Simulation summary

| formula | space group | functional | result |
|---|---|---|---|
| Ca2 F1 In1 O3 | P4/nmm | r2SCAN meta-GGA | ΔE(VB1–VB2) 0.00 eV |
| Fe3Co5 | Im-3m | r2SCAN meta-GGA | real permittivity ε′ at 633 nm -0.52; ε2 at 633 nm 16 |
| Al4 Ni3 Pd1 | P4/mmm | r2SCAN meta-GGA | ΔEf -0.7 eV atom⁻¹ |
| SrGeSe3 | P21/c | r²SCAN+rVV10 | average Sr Bader charge 1.55 e; average Ge Bader charge 1.00 e; average Se Bader charge -0.85 e |